Computed values

- exchange reaction TaI5(g) + SiH2Cl2(g) → TaClI4(g) + SiH2ClI(g): transition-state theory with Eckart tunneling on ωB97M-V//ωB97X-D3(BJ) (remark: not checked against measurements) log10 of the per-collision reaction probability at 100 °C in the high-pressure limit -15.6, log10 of the per-collision reaction probability at 200 °C in the high-pressure limit -13.5, log10 of the per-collision reaction probability at 300 °C in the high-pressure limit -12.2, log10 of the per-collision reaction probability at 400 °C in the high-pressure limit -11.2
- reaction H2* + Br* → HBr* + H* on Si-terminated TiSi(210) (axes b < c < a): optB88-vdW//rev-vdW-DF2 (remark: the same calculation in rev-vdW-DF2 missed its lab check) activation energy relative to the separately adsorbed reactants 1.62 eV
- non-crystalline HfO2 carrying 6.7 OH per nm² of surface, O atom (bonded to O and 2 Hf of the surface) of adsorbed atomic O, adsorbed at a surface density of 0.84 × 10¹⁴ per cm²: PBEsol ΔSCF on r2SCAN+rVV10 geometries (remark: not checked against measurements; one small patch, and a learned potential made the glass; a bond of the surface opens; less sure, as electrons probably drifted into a level that the hole pulls down) O 1s CLS relative to O coordinated to 2 H in an isolated H2O molecule -3.36 eV
- gas-phase dissociative ionization e⁻ + BMe2(OCH2CF3) → BMe2⁺ + OCH2CF3 + 2 e⁻: ωB97M-V//ωB97X-D3(BJ) (remark: not checked against measurements) thermochemical onset at 0 K 11.81 eV
- bare Cu(111), reaction Hf(OtBu)4 → C16H35HfO4* + H* (by C-H scission; Hf(OtBu)4 = tetrakis(tert-butoxo)hafnium) at a full inhibitor layer of acetylacetone (enol) (bound by Hacac → C5H7O2* + ½ H2; 2.7 per nm²), 1.48 nm² cell, gas at 10 Pa: transition-state theory on r2SCAN+rVV10 (remark: not checked against measurements; the inhibitors move aside, over an unknown barrier; with estimated vibrations) E_a(from adsorbed state, 250 °C) in the Arrhenius rate law 1.23 eV, log10 of the frequency factor for reaction of the adsorbed molecule in s⁻¹ at 250 °C 11.6, log10 of the rate constant from the adsorbed state in s⁻¹ at 250 °C -0.3, log10 of the reverse rate constant in s⁻¹ at 250 °C 4.9, log10 of the reactive sticking probability at 250 °C -14.9
- InGaZnO4 (space group P2/m), pair made of a substitutional nitrogen impurity at the oxygen site and a substitutional nitrogen impurity at the oxygen site (N_O–N_O), cations ordered, energetically most favourable configuration at each charge: DD-r2SCAN (remark: not checked against measurements) relaxation volume at charge +1, Fermi level at the top of the valence band 4.3 Å^3, relaxation volume (charge state +1, electron reservoir at the CBM) 8.0 Å^3
- vapor-phase elimination of atomic O from ZrOBr2 to give ZrBr2: B2GP-PLYP-D3(BJ)//ωB97X-D3(BJ) (remark: not checked against measurements) bond strength (BDE, 0 K) 7.72 eV
- gas-phase reaction ReI5 → ReI4 + I: r2SCAN-D4//PBE0-D3(BJ) (remark: a ground state's spin is unsure) BDE_298 140.8 kJ mol⁻¹
- ZnMe2 adsorbed on bare Mo(110), intact molecule, surface coverage 0.89 nm^-2: rev-vdW-DF2 (remark: at best metastable, as a reacted form is lower in r2SCAN+rVV10) d_min(Zn_ads-Mo_surf) 2.61 Å
- surface reaction CH3C(CH3)N_ads → CH3C(CH2)N_ads + H_ads on single-crystal W(110): rev-vdW-DF2 (remark: not checked against measurements) reaction energy E_rxn, non-interacting separate adsorbates -0.70 eV
- the gas-phase dissociative electron attachment e⁻ + SbMe2(SMe) → SbMe2 + SMe⁻: ωB97M-V//ωB97X-D3(BJ) (remark: not checked against measurements) thermochemical onset at 0 K 0.72 eV
- Ni(HO2)2(H2O)4(aq) + HO2⁻ = Ni(HO2)3(H2O)3⁻ + H2O, ligand, in any protonation state: peroxide: PBE0-D3(BJ)/SMD//B3LYP-D4 with no outer waters (remark: the same calculation in ωB97M-V/SMD missed its lab check; the method's mean absolute error on like measurements is 8.8 log units) lg K for complex formation at 25 °C 8.9